Computed values

Al2 W1 Zr2 in P4/mbm
functional: r2SCAN
cell volume per atom: 19 Å³/atom